Calculated properties

orthorhombic IrRhPt2O8 (space group Immm) by MACE-MPA-0 (machine-learned potential) => highest zone-centre vibration of the computed cell 633.4 cm⁻¹, energy of mixing from RhPtO4 and IrPtO4 in the Cmmm structure -3.871 meV/atom
SnSiO4 (space group Cmmm) by DFT (PBEsol) => highest zone-centre vibration of the computed cell 826.2 cm⁻¹